DFT results

amorphous In-Ga-Zn oxide (In:Ga:Zn = 5:1:6), O atom (bonded to 2 In and 2 Zn; 3.05 Å from the defect) at an O vacancy (charge 0; the missing O was bonded to 2 In and 1 Ga; nearest metals Ga at 1.5 Å, In at 1.8 Å, Zn at 3.2 Å, In at 3.3 Å and Zn at 3.4 Å)
functional: LAK on r2SCAN geometries
remark: such values missed their lab check; a learned potential made the glass; includes a lasting rearrangement of the glass
quadrupole coupling C_Q of ¹⁷O: 1.84 MHz

rutile (001) TiO2/GeO2 SL, orthorhombic Amm2, 3:1 cation planes per period, zero-stress geometry, ideal rutile frame with a ≤ b
functional: LDA
remark: not checked against measurements; undoped rutile TiO2 comes out much too soft
mean polar displacement of Ti along a: 0.065 Å
mean polar displacement of Ti along b: 0.065 Å
mean polar displacement of Ti along c: 0.000 Å

CH3NH* dissociation to CH2NH* + H* over ε-TaN(10-11) with N termination
functional: harmonic transition-state theory on RPBE//rev-vdW-DF2
log10 of the forward rate constant in s⁻¹ (200 °C): 1.8
log10 of the forward rate constant in s⁻¹ (300 °C): 3.6
log10 of the forward rate constant in s⁻¹ (400 °C): 4.9
log10 of the backward rate constant in s⁻¹ (300 °C, per site at unit coverages): -1.7

amorphous Ga2O3, Ga atom (bonded to 4 O; to 5 O without the defect; 3.02 Å from the defect) at an O vacancy holding one H (charge +1; as H on metal; the missing O was bonded to 3 Ga; nearest metals Ga at 1.7 Å, Ga at 1.8 Å, Ga at 2.4 Å, Ga at 3.0 Å and Ga at 3.1 Å)
functional: r2SCAN
remark: such values missed their lab check; a learned potential made the glass; includes a lasting rearrangement of the glass
quadrupole coupling C_Q of ⁷¹Ga: 22.5 MHz
field-gradient asymmetry η: 0.76

4H-SiC, B replacing C (BC), 4H polytype, charge -1, C3v symmetry, atom: the defect's B, with 4 Si as neighbours
functional: HSE06 at r2SCAN's lattice
single-atom (Einstein) wavenumber (stiffest axis, with all other atoms held): 820 cm-1

hydroxylated (-111) surface of monoclinic HfO2 with 2.3 terminal and 2.3 bridging OH groups per nm², I atom (in HfI3; bonded to Hf, and to Hf of the surface; accepting 2 H bonds from O; one of 2 alike) of the adsorbed product of the step O-H* + HfI4 → O-HfI3* + HI, surface coverage 0.76 nm⁻²
functional: PBEsol ΔSCF on r2SCAN+rVV10 geometries
remark: its lab check passed, but had no case like this; the product may have lower forms
core-level I 3d5/2 binding energy (from the vacuum level of the adsorbate-free surface, calibrated to one measured line): 624.14 eV

beta-Si3N4 in P63/m, No. 176, Si–vacancy complex (SiN–VN), first N site 3-coordinate by Si, mean 1.74 Å, second N site 3-coordinate by Si, mean 1.74 Å, spin-only moments 0 μB (charge -2) and 1 μB (charge -3)
functional: HISS
remark: such barriers missed their lab check, and real ones can be far lower
classical capture barrier from the configuration-coordinate curves (electron capture at charge -2): 0.03 eV
Marcus capture barrier (electron capture at charge -2): 0.04 eV

CH2 adspecies on the Si termination of Mo5Si3(110)
functional: rev-vdW-DF2
shortest bond from adsorbate C to surface Si: 1.92 Å
C-H bond length within the adsorbate: 1.10 Å

a-InGaZnO4 (cooling rate 270 K/ps), O atom (bonded to 1 In and 2 Ga; 3.98 Å from the defect) at an O vacancy holding two H (charge +2; as one H on metal and a hydroxyl; the missing O was bonded to 2 In and 2 Ga; nearest metals Ga at 1.8 Å, In at 2.0 Å, Ga at 2.4 Å, In at 2.6 Å and In at 3.7 Å)
functional: r2SCAN
remark: not checked against measurements; a learned potential made the glass; without the cell's charged background, about 0.2 eV higher per unit of positive charge; with the core hole its sign may differ
initial-state O 1s binding-energy shift (relative to its element's mean in the defect-free film): 0.23 eV
initial-state O 1s binding-energy shift (relative to the same atom without the defect): 0.27 eV

the reaction HCN* → CH* + N* on Co/Si-terminated CoSi(100)
functional: harmonic transition-state theory on rev-vdW-DF2
remark: this method missed its lab check on barriers
log10 of the forward rate constant in s⁻¹ (200 °C): -0.8
log10 of the forward rate constant in s⁻¹ (300 °C): 1.5
log10 of the forward rate constant in s⁻¹ (400 °C): 3.2
log10 of the backward rate constant in s⁻¹ (300 °C, per site at unit coverages): 2.8
log10 of the reaction probability per collision from the gas (300 °C): -4.3

a-SiO2 with a surface OH coverage of 4.1 per nm², reaction [C7H17NO2Si]H* + MoCl5 → [C7H17NO2Si]MoCl4* + HCl at a full inhibitor layer of (3-aminopropyl)triethoxysilane (bound by APTES + H* → SiC7H18NO2* + C2H6O; 1.4 per nm²), less one molecule per cell,, 1.45 nm² surface unit cell
functional: HSE06-D3(BJ)//r2SCAN+rVV10
remark: not checked against measurements; one patch of a glass that a learned potential made; the slab has a lower form
reaction energy (from the separated reactants to the adsorbed products): -0.64 eV

gaseous WFCl4⁺, singlet, cation of: tetrachlorofluorotungsten
functional: ωB97X-D3(BJ)
largest Cl-W-F angle: 180 degrees

gaseous SiF3(acac)⁻, doublet, anion of: (acetylacetonato)trifluorosilane
functional: ωB97X-D3(BJ)
shortest Si-F distance (center to ligand): 1.634 Å
longest Si-F distance (center to ligand): 1.671 Å
shortest Si-O distance (center to ligand): 1.691 Å
longest Si-O distance (center to ligand): 1.771 Å
smallest F-Si-F angle: 89 degrees
largest F-Si-F angle: 119 degrees

tetragonal (P42/nmc) ZrO2 with Ba on 3.12% of the cation sites and compensating vacancies on 1.56% of the O sites, clamped to the polar phase's (111) plane at +2% biaxial strain, in its own lowest orientation, one quasi-random Zr31BaO63 cell
functional: r2SCAN+rVV10
remark: the tetragonal cell is distorted, and is tetragonal only on average
mean Bader charge of Ba: 1.54 e
mean Bader charge of Zr: 2.69 e
mean Bader charge of O: -1.35 e

pristine molybdenum (110) substrate, N atom (bonded to 2 C and Zr, and to Mo of the surface; one of 3 alike) of intact adsorbed Zr(NMe2)4, surface coverage 0.89 nm⁻²
functional: PBEsol ΔSCF on r2SCAN+rVV10 geometries
remark: not checked against measurements
core-level N 1s binding-energy shift (relative to N bonded to 2 C and Zr in gaseous Zr(NMe2)4, after adding the adsorbate-free surface's work function): 0.51 eV

gas-phase bond fission of CrOBr3 yielding CrBr3 + O
functional: ωB97M-V//ωB97X-D3(BJ)
remark: not checked against measurements; unsure, as CCSD(T) disagrees
bond dissociation energy at 0 K: 3.61 eV

gaseous MoCp(CO)2(NO), name: dicarbonyl(cyclopentadienyl)(nitrosyl)molybdenum
functional: r2SCAN-D4//ωB97X-D3(BJ)
remark: not checked against measurements
vertical electron affinity: 0.30 eV
adiabatic electron affinity: 0.97 eV
anion vertical detachment energy: 1.56 eV

fcc Rh, diffusion of the Ru_Rh-V_Rh complex, path: the lowest for long-range travel
functional: PBEsol
migration barrier: 2.36 eV

C15 Al2Ca
functional: r2SCAN
lattice constant a: 7.983 Å
lab value: a = 8.04 Å (C15 (Cu2Mg type), diffraction)

ordered Hf0.5Zr0.5O2 in Pc, No. 7, N at an interstitial site (N_i), polar orthorhombic phase, Hf and Zr in alternate (001) planes, charge 0, spin 1/2, about C1 symmetry, nucleus: Hf with 6 O at 2.06 to 2.24 Å and 1 N at 2.11 Å, 2.11 Å from the atom with the most spin
functional: PBEsol on HSE06 geometries
net spin on the atom (in its Voronoi cell): 0.008 electrons

acid attack by aqueous H3O⁺ on the silicon nitride model cluster Si(NHSiH3)2F-NHSiH3 with hydrolysis of its Si–N bond, explicit solvation by 3 further H2O, 1 mol dm⁻³ etchant, associative mechanism as an alternative to the lowest route found
functional: ωB97M-V/SMD//B3LYP-D4
remark: this method missed its lab check; ωB97M-V's Si-N barriers are far below those from measured etch rates
Gibbs energy barrier at 25 °C (largest rise from the reactants or any minimum reached first): 49.3 kJ/mol

the reaction ScCp2Cl* + Al(CH3)2* → ScCp2* + Al(CH3)2Cl* on Al/Sc-terminated Al3Sc(111)
functional: RPBE//rev-vdW-DF2
remark: the saddle is only one stage's, and another may be higher; DFT didn't follow the whole path
activation barrier from the separately adsorbed reactants: 0.69 eV

amorphous In-Zn oxide (In:Zn = 1:1), In atom (with a share of the trapped electrons; neighbours O at 2.17, 2.20, 2.21, 2.21 and 2.37 Å; nearest metal In at 2.87 Å; 4.89 Å from the defect) at interstitial H (charge -1; as a hydroxyl; nearest metals Zn at 2.5 Å, Zn at 2.6 Å, Zn at 2.7 Å, In at 2.8 Å and Zn at 3.0 Å)
functional: r2SCAN ΔSCF
remark: not checked against measurements; a learned potential made the glass; it may ionize in a larger cell; metals trap two of the electrons, and in HSE06 such forms are almost never as stable as charge +1; includes a lasting rearrangement of the glass; without the cell's charged background, about 0.2 eV higher per unit of positive charge
core-level In 3d binding-energy shift (relative to its element's mean in the defect-free film): -0.71 eV

amorphous mixed oxide of indium, gallium and zinc in the atomic proportions 5:1:3, O atom (bonded to 4 In; 2.73 Å from the defect) at interstitial H (charge -1; as a hydroxyl; nearest metals Zn at 2.4 Å, Ga at 2.5 Å, In at 2.6 Å, In at 2.7 Å and In at 2.8 Å)
functional: r2SCAN
remark: such values missed their lab check; a learned potential made the glass; metals trap two of the electrons, and in HSE06 such forms are almost never as stable as charge +1
quadrupole coupling C_Q of ¹⁷O: -2.43 MHz
field-gradient asymmetry η: 0.65

clean AlN(11-20), reaction Be (adatom) + Al (top layer) → Be (top layer) + Al (adatom) (an adatom's exchange into the top layer), 1.07 nm² cell
functional: transition-state theory on HSE06-D3(BJ)//r2SCAN+rVV10
remark: not checked against measurements
log10 of the rate constant of crossing the barrier in s⁻¹ (1100 °C): 8.9
log10 of the rate constant of crossing the barrier in s⁻¹ (1350 °C): 9.5
log10 of the rate constant of crossing the barrier in s⁻¹ (1600 °C): 10.0

isolated neutral Ti–Pb diatomic system, lowest electronic state identified
functional: scalar-relativistic r2SCAN
highest occupied orbital energy (2.2 Å apart): -3.65 eV
highest occupied orbital energy (2.4 Å apart): -3.99 eV

NiAl in Pm-3m, No. 221, freestanding 3-nm-thick (100)-oriented thin film, 21 atomic planes thick, aluminum outermost on each side
functional: RPBE on rescaled r2SCAN geometries
remark: not checked against measurements
excess energy over the bulk crystal (0 K, surplus atoms referred to Al metal): 0.065 eV/atom
excess energy per nominal surface area (0 K, surplus atoms referred to Al metal): 1.28 J/m²

Ga/Ta co-doped tetragonal ZrO2 (P42/nmc) with 6.25% Ga and 6.25% Ta on the cation sites, zero stress, one Zr28Ga2Ta2O64 special quasirandom structure (SQS)
functional: HSE06 on r2SCAN+rVV10 geometries
remark: the same calculation in r2SCAN+rVV10 missed its lab check
energy relative to the polar Pca21 phase: 3.4 meV per formula unit

gas-phase dissociative ionization e⁻ + Mo(EtCp)(CO)2(NO) → Mo(CO)2(NO)⁺ + EtCp + 2 e⁻
functional: PBE0-D3(BJ)//ωB97X-D3(BJ)
remark: not checked against measurements
thermochemical threshold energy at 0 K: 11.73 eV

Si dangling bond backed by two C and one N near the nitrided SiO2/4H-SiC(11-20) interface, 0.6 Å into the 4H-SiC from interface 1, total charge 0, reaction: Si• + H2O → Si-OH + H
functional: HSE06
remark: one path at one site in one model; an end point may not be fully relaxed; not checked against measurements
energy of the initial state relative to the neutral dangling bond alone and H2O in the gas: 0.22 eV
energy of the final state relative to the neutral dangling bond alone and H2O in the gas: 0.29 eV

gaseous CFClBrI, name: bromochlorofluoroiodomethane
functional: ωB97X-D3(BJ)
C-F distance: 1.345 Å
C-Cl distance: 1.753 Å
C-Br distance: 1.925 Å
C-I distance: 2.129 Å
Br-C-Cl angle: 110 degrees
Br-C-F angle: 108 degrees

second intermediate in the aqueous cleavage of the Si-O bond of Si(OH)3-OCH3 (a cluster model of deposited SiO2) by HF2⁻, 3 further explicit waters, etchant at 1 mol/L, associative path; at this point: adduct
functional: ωB97M-V/SMD//B3LYP-D4
Si-O Wiberg bond order (bond to the leaving group): 0.30
intrinsic atomic orbital charge on the central Si: 1.92 e
intrinsic atomic orbital charge on the leaving O: -0.58 e
Si-F Wiberg bond order (new bond): 0.52